DFT results

- Al2GaTlAs4 (I-42m): r2SCAN+rVV10 net moment 0.0 μB/atom
- CuAuGa2Te4 (I-4): DFT (r2SCAN) net moment 0.0 μB/atom
- ZnGa2N2 (R-3m): DFT (r2SCAN) calculated least direct gap 1.53 eV
- NdNa3As (P4/nmm): phonons alone in r2SCAN, at 300 K mean free path of electrons at 300 K in r2SCAN 15.3 nm
- K4Hf2O2F10 (C2/m): the Bethe-Salpeter equation for an X-ray absorption spectrum (on r2SCAN's bands) cross-section at the first peak of the O K edge by the Bethe-Salpeter equation 6.02 Mb
- 2H-NbLiSe2: hybrid DFT (HSE06) energy of formation -1.2 eV/atom
- Co8Sn (I4/mmm), (211) surface: DFT (r2SCAN) surface energy 2.0 J/m2
- ordered Ga0.5Al1.5S3 (Pc): DFT (r2SCAN) shear modulus 26 GPa, Young's modulus 64 GPa
- TiZr2S3Cl3 (Pmmn): r2SCAN+rVV10 density 3.66 g/cm³, energy above competing phases 22 meV/atom, cohesive energy 5.27 eV/atom, states at Fermi level 0.20 per eV per atom
- ZnHgCuAgI6 (C2): r2SCAN+rVV10 volume 35 Å³/atom
- ordered Mg0.5Cd0.5SiAsP (P1), carriers: holes: a thermal average over PBEsol's bands (fitted to HSE06's, with spin-orbit coupling) holes' conductivity mass on HSE06's bands 0.463 mₑ
- PtTe5(0001) (P-3m1): r2SCAN+D4 work function 4.3 eV
- SnCdAg2Se4 (Pmn21): DFT (r2SCAN) net moment 0.0 μB/atom
- ordered Ba0.8Sr0.2O (I4/m): r2SCAN, without spin-orbit coupling, over all directions mean electron mass 0.53 m_e
- Ni2GdO4 (Fd-3m): DFT (r2SCAN) energy of formation -1.9 eV/atom
- ordered K0.5Li0.5ZnAs (P-3m1): r2SCAN+rVV10 net moment 0.0 μB/atom
- Ga2Pt2O7 (P2/m): DFT (r2SCAN) calculated band gap 1.0 eV
- GaZnFeGe (P42nm): DFT (r2SCAN) shear modulus 67 GPa, Young's modulus 161 GPa
- Cs2PbSnBi2 (P212121): DFT (r2SCAN) density 5.77 g/cm³, energy above competing phases 19 meV/atom, cohesive energy 2.38 eV/atom
- SnCaTe2 (R-3m): r2SCAN+rVV10 density 5.31 g/cm³, cohesive energy 3.72 eV/atom
- UPbK2O6(100) (Fm-3m): DFT (r2SCAN) surface energy 0.8 J/m2
- NaPaRu8P24 (Pm-3): DFT (r2SCAN) density 5.76 g/cm³, cohesive energy 4.74 eV/atom, states at Fermi level 0.073 per eV per atom
- DyIr3Be2 (P6/mmm): DFT (r2SCAN) volume 14 Å³/atom
- Pd3P2Se6S2 (P-3m1): a photodiode's simulation (drift-diffusion, with HSE06's gap and AMSET on r2SCAN's bands) (remark: for evenly absorbed light, since the calculation absorbs none) photodiode bandwidth 13.09 GHz, saturation current density 2462.0 A/cm²